Relaxed structures from a DFT study of Ni(CO)4 adsorbed on Si-terminated NiSi2(111) precovered with 5.2 CH3 per nm²

They can include metastable forms and reference structures, such as a clean host or a free molecule. Learned potentials proposed many of the starting structures, and made any amorphous part.

A slab (C10H18Ni37O4Si72), relaxed in rev-vdW-DF2 with the first 54 atoms held:
141
Lattice="11.5344 0 0 -5.7672 9.9891 0 0 0 32.5" pbc="T T F"
Si 0 2.22 6
Si 3.845 2.22 6
Si 7.69 2.22 6
Si -1.922 5.55 6
Si 1.922 5.55 6
Si 5.767 5.55 6
Si -3.845 8.879 6
Si 0 8.879 6
Si 3.845 8.879 6
Ni 1.922 1.11 6.785
Ni 5.767 1.11 6.785
Ni 9.612 1.11 6.785
Ni 0 4.44 6.785
Ni 3.845 4.44 6.785
Ni 7.69 4.44 6.785
Ni -1.922 7.769 6.785
Ni 1.922 7.769 6.785
Ni 5.767 7.769 6.785
Si 0 0 7.57
Si 3.845 0 7.57
Si 7.69 0 7.57
Si -1.922 3.33 7.57
Si 1.922 3.33 7.57
Si 5.767 3.33 7.57
Si -3.845 6.659 7.57
Si 0 6.659 7.57
Si 3.845 6.659 7.57
Si 1.922 1.11 9.139
Si 5.767 1.11 9.139
Si 9.612 1.11 9.139
Si 0 4.44 9.139
Si 3.845 4.44 9.139
Si 7.69 4.44 9.139
Si -1.922 7.769 9.139
Si 1.922 7.769 9.139
Si 5.767 7.769 9.139
Ni 0 0 9.924
Ni 3.845 0 9.924
Ni 7.69 0 9.924
Ni -1.922 3.33 9.924
Ni 1.922 3.33 9.924
Ni 5.767 3.33 9.924
Ni -3.845 6.659 9.924
Ni 0 6.659 9.924
Ni 3.845 6.659 9.924
Si 0 2.22 10.709
Si 3.845 2.22 10.709
Si 7.69 2.22 10.709
Si -1.922 5.55 10.709
Si 1.922 5.55 10.709
Si 5.767 5.55 10.709
Si -3.845 8.879 10.709
Si 0 8.879 10.709
Si 3.845 8.879 10.709
Si -1.886 3.307 12.282
Si 1.958 3.31 12.283
Si 5.799 3.309 12.283
Si -3.809 6.641 12.283
Si 0.04 6.642 12.303
Si 3.874 6.643 12.303
Si -5.732 9.967 12.283
Si -1.885 9.968 12.282
Si 1.956 9.962 12.303
Ni 0.038 2.196 13.022
Ni 3.88 2.197 13.025
Ni 7.725 2.204 13.032
Ni -1.89 5.523 13.032
Ni 5.81 5.527 13.032
Ni -3.805 8.859 13.025
Ni 1.959 5.517 13.068
Ni 0.028 8.862 13.07
Ni 3.891 8.864 13.068
Si 1.961 1.087 13.781
Si 5.801 1.098 13.802
Si 9.656 1.099 13.801
Si 0.033 4.405 13.8
Si 3.892 4.407 13.804
Si 7.728 4.417 13.796
Si -1.895 7.742 13.803
Si 1.962 7.746 13.807
Si 5.819 7.747 13.803
Si 7.748 2.168 15.432
Si -1.843 5.512 15.433
Si 5.82 5.525 15.434
Si 0.087 2.164 15.458
Si 3.886 2.17 15.459
Si 1.99 5.504 15.541
Si 0.061 8.841 15.541
Si 3.917 8.845 15.541
Si -3.774 8.867 15.459
Ni 1.989 1.07 16.029
Ni 5.833 1.09 16.058
Ni 9.668 1.094 16.056
Ni 0.05 4.389 16.055
Ni 3.935 4.396 16.061
Ni 7.752 4.402 16.067
Ni -1.87 7.709 16.059
Ni 1.992 7.729 16.053
Ni 5.853 7.723 16.06
Si -1.856 3.291 16.822
Si 5.834 3.291 16.824
Si -3.779 6.62 16.824
Si 1.994 3.277 16.938
Si 0.077 6.619 16.923
Si 3.909 6.628 16.926
Si -1.871 9.95 16.933
Si 1.985 9.942 16.922
Si -5.694 9.964 16.938
C 6.02 3.343 18.735
C 9.507 3.446 18.739
Ni 7.737 4.411 18.666
C 7.716 6.431 18.736
C 0.031 0.003 18.835
C 7.712 0.036 18.822
C 2.022 3.296 18.835
C 0.025 6.55 18.822
C 3.994 6.621 18.825
C -1.876 9.908 18.83
H 4.221 0.883 19.243
H 0.348 0.987 19.205
H 8.018 1.036 19.164
H 2.699 2.516 19.21
H 1.015 3.123 19.243
H 2.391 4.264 19.201
H 0.697 5.761 19.189
H 4.717 5.866 19.167
H -0.994 6.319 19.166
H 4.324 7.603 19.193
H -1.203 9.119 19.193
H -2.885 9.683 19.201
H 0.926 9.836 19.188
H 4.776 9.812 19.196
H 3.01 6.396 19.261
H 0.339 7.51 19.257
H -5.072 9.22 19.251
H 2.62 9.276 19.26
O 5.418 2.947 19.684
O -1.387 3.12 19.689
O -3.844 7.15 19.686
C 7.723 4.415 20.438
O 7.718 4.415 21.582

A slab (C10H18Ni37O4Si72), relaxed in rev-vdW-DF2 with the first 54 atoms held:
141
Lattice="11.5344 0 0 -5.7672 9.9891 0 0 0 32.5" pbc="T T F"
Si 0 2.22 6
Si 3.845 2.22 6
Si 7.69 2.22 6
Si -1.922 5.55 6
Si 1.922 5.55 6
Si 5.767 5.55 6
Si -3.845 8.879 6
Si 0 8.879 6
Si 3.845 8.879 6
Ni 1.922 1.11 6.785
Ni 5.767 1.11 6.785
Ni 9.612 1.11 6.785
Ni 0 4.44 6.785
Ni 3.845 4.44 6.785
Ni 7.69 4.44 6.785
Ni -1.922 7.769 6.785
Ni 1.922 7.769 6.785
Ni 5.767 7.769 6.785
Si 0 0 7.57
Si 3.845 0 7.57
Si 7.69 0 7.57
Si -1.922 3.33 7.57
Si 1.922 3.33 7.57
Si 5.767 3.33 7.57
Si -3.845 6.659 7.57
Si 0 6.659 7.57
Si 3.845 6.659 7.57
Si 1.922 1.11 9.139
Si 5.767 1.11 9.139
Si 9.612 1.11 9.139
Si 0 4.44 9.139
Si 3.845 4.44 9.139
Si 7.69 4.44 9.139
Si -1.922 7.769 9.139
Si 1.922 7.769 9.139
Si 5.767 7.769 9.139
Ni 0 0 9.924
Ni 3.845 0 9.924
Ni 7.69 0 9.924
Ni -1.922 3.33 9.924
Ni 1.922 3.33 9.924
Ni 5.767 3.33 9.924
Ni -3.845 6.659 9.924
Ni 0 6.659 9.924
Ni 3.845 6.659 9.924
Si 0 2.22 10.709
Si 3.845 2.22 10.709
Si 7.69 2.22 10.709
Si -1.922 5.55 10.709
Si 1.922 5.55 10.709
Si 5.767 5.55 10.709
Si -3.845 8.879 10.709
Si 0 8.879 10.709
Si 3.845 8.879 10.709
Si -1.893 3.311 12.277
Si 1.951 3.314 12.298
Si 5.796 3.313 12.279
Si -3.814 6.64 12.292
Si 0.031 6.642 12.296
Si 3.873 6.641 12.298
Si -5.735 9.97 12.29
Si -1.891 9.973 12.292
Si 1.953 9.973 12.277
Ni 0.023 2.196 13.038
Ni 3.884 2.201 13.04
Ni 7.721 2.202 13.029
Ni -1.896 5.524 13.039
Ni 5.805 5.525 13.039
Ni -3.811 8.86 13.05
Ni 0.035 8.87 13.039
Ni 3.876 8.87 13.038
Ni 1.953 5.532 13.066
Si 1.955 1.098 13.802
Si 5.805 1.095 13.842
Si 9.639 1.093 13.842
Si 0.029 4.415 13.824
Si 3.882 4.419 13.826
Si 7.724 4.414 13.842
Si -1.881 7.746 13.803
Si 5.794 7.746 13.802
Si 1.956 7.756 13.824
Si 7.744 2.188 15.412
Si 0.055 2.18 15.482
Si 3.896 2.183 15.483
Si -1.873 5.523 15.481
Si 1.977 5.518 15.543
Si 5.828 5.523 15.482
Si -3.79 8.847 15.541
Si 3.905 8.847 15.482
Si 0.046 8.853 15.48
Ni 1.977 1.077 16.047
Ni -1.868 7.739 16.049
Ni 5.823 7.737 16.046
Ni 5.834 1.09 16.118
Ni 9.652 1.084 16.118
Ni 0.042 4.399 16.081
Ni 3.913 4.403 16.084
Ni 7.745 4.391 16.118
Ni 1.973 7.753 16.081
Si -1.865 3.3 16.896
Si 1.975 3.29 16.942
Si 5.818 3.302 16.89
Si -3.788 6.632 16.935
Si 0.046 6.632 16.941
Si 3.906 6.634 16.943
Si -5.71 9.953 16.936
Si -1.872 9.957 16.934
Si 1.974 9.954 16.897
C 3.977 0.032 18.834
C 11.487 0.011 18.836
C 1.964 3.308 18.843
C 7.751 6.529 18.835
C 0.052 6.622 18.843
C 3.884 6.636 18.845
H -0.246 1.042 19.163
H 3.85 1.07 19.173
H 1.27 2.546 19.223
H 2.973 3.108 19.233
H 1.63 4.286 19.216
H -0.608 5.829 19.221
H 3.227 5.84 19.222
H 6.95 5.849 19.163
H -2.822 6.12 19.178
H 1.068 6.447 19.223
H 4.895 6.452 19.233
H -0.29 7.594 19.226
H 3.52 7.603 19.221
H 4.887 9.365 19.173
H -0.801 9.67 19.166
H -3.94 7.516 19.295
H -2.567 9.394 19.296
H -4.882 9.649 19.302
O -1.333 3.526 20.516
O 5.321 3.684 20.489
O 1.86 9.365 20.516
C 7.662 0.479 20.83
C 9.227 3.008 20.83
C 6.255 3.101 20.813
Ni 7.711 2.198 21.396
C 7.698 2.204 23.206
O 7.688 2.209 24.352

A slab (C10H18Ni37O4Si72), relaxed in rev-vdW-DF2 with the first 54 atoms held:
141
Lattice="11.5344 0 0 -5.7672 9.9891 0 0 0 32.5" pbc="T T F"
Si 0 2.22 6
Si 3.845 2.22 6
Si 7.69 2.22 6
Si -1.922 5.55 6
Si 1.922 5.55 6
Si 5.767 5.55 6
Si -3.845 8.879 6
Si 0 8.879 6
Si 3.845 8.879 6
Ni 1.922 1.11 6.785
Ni 5.767 1.11 6.785
Ni 9.612 1.11 6.785
Ni 0 4.44 6.785
Ni 3.845 4.44 6.785
Ni 7.69 4.44 6.785
Ni -1.922 7.769 6.785
Ni 1.922 7.769 6.785
Ni 5.767 7.769 6.785
Si 0 0 7.57
Si 3.845 0 7.57
Si 7.69 0 7.57
Si -1.922 3.33 7.57
Si 1.922 3.33 7.57
Si 5.767 3.33 7.57
Si -3.845 6.659 7.57
Si 0 6.659 7.57
Si 3.845 6.659 7.57
Si 1.922 1.11 9.139
Si 5.767 1.11 9.139
Si 9.612 1.11 9.139
Si 0 4.44 9.139
Si 3.845 4.44 9.139
Si 7.69 4.44 9.139
Si -1.922 7.769 9.139
Si 1.922 7.769 9.139
Si 5.767 7.769 9.139
Ni 0 0 9.924
Ni 3.845 0 9.924
Ni 7.69 0 9.924
Ni -1.922 3.33 9.924
Ni 1.922 3.33 9.924
Ni 5.767 3.33 9.924
Ni -3.845 6.659 9.924
Ni 0 6.659 9.924
Ni 3.845 6.659 9.924
Si 0 2.22 10.709
Si 3.845 2.22 10.709
Si 7.69 2.22 10.709
Si -1.922 5.55 10.709
Si 1.922 5.55 10.709
Si 5.767 5.55 10.709
Si -3.845 8.879 10.709
Si 0 8.879 10.709
Si 3.845 8.879 10.709
Si -1.894 3.31 12.299
Si 1.951 3.313 12.302
Si 5.795 3.31 12.278
Si -3.814 6.641 12.287
Si 0.031 6.644 12.299
Si 3.876 6.64 12.29
Si -5.735 9.972 12.29
Si -1.891 9.975 12.278
Si 1.953 9.971 12.277
Ni 3.882 2.199 13.039
Ni 7.712 2.193 13.037
Ni 5.8 5.53 13.03
Ni -3.811 8.859 13.031
Ni 0.032 8.873 13.037
Ni 3.88 8.859 13.028
Ni 0.03 2.192 13.061
Ni -1.896 5.534 13.057
Ni 1.961 5.537 13.061
Si 1.963 1.087 13.824
Si 9.636 1.086 13.823
Si 0.033 4.42 13.802
Si 3.885 4.415 13.827
Si 7.717 4.412 13.819
Si 5.802 7.749 13.797
Si -1.885 7.758 13.823
Si 1.955 7.76 13.821
Si 5.799 1.091 13.869
Si 7.737 2.185 15.448
Si 0.054 8.854 15.449
Si 0.058 2.178 15.539
Si 3.906 2.183 15.453
Si -1.876 5.521 15.537
Si 1.986 5.521 15.54
Si 5.818 5.526 15.473
Si -3.798 8.842 15.473
Si 3.911 8.843 15.473
Ni 0.055 4.407 16.049
Ni 5.823 7.736 16.04
Ni 1.992 1.068 16.081
Ni 9.653 1.071 16.08
Ni 3.912 4.397 16.086
Ni 7.728 4.399 16.076
Ni -1.866 7.753 16.082
Ni 1.98 7.754 16.076
Ni 5.823 1.076 16.174
Si -1.875 3.296 16.928
Si 1.979 3.291 16.933
Si 5.823 3.318 16.903
Si -3.799 6.633 16.936
Si 0.059 6.634 16.929
Si 3.91 6.633 16.942
Si -5.715 9.944 16.941
Si -1.886 9.946 16.904
Si 1.992 9.948 16.897
C 2.008 3.23 18.835
C 9.579 3.302 18.83
C -3.798 6.637 18.838
C 3.901 6.631 18.844
C 0.089 6.698 18.831
C -5.738 9.953 18.842
H 8.794 2.599 19.149
H -0.131 7.729 19.15
H -0.29 0.947 19.214
H 1.264 2.511 19.206
H 3.006 2.896 19.158
H -2.216 4.304 19.198
H 3.234 5.842 19.22
H 7.054 5.865 19.221
H -2.786 6.438 19.218
H 1.084 6.423 19.207
H 4.911 6.429 19.226
H -4.111 7.621 19.212
H 3.553 7.601 19.225
H 5.082 9.204 19.212
H -4.737 9.731 19.238
H -0.998 3 19.277
H 1.797 4.215 19.277
H -0.654 6.019 19.271
O 5.667 3.909 20.534
O -2.387 9.574 20.539
O 2.484 9.763 20.52
C 7.279 0.287 20.849
C 4.31 0.177 20.857
C 5.705 2.808 20.854
Ni 5.764 1.092 21.427
C 5.765 1.093 23.237
O 5.764 1.094 24.383
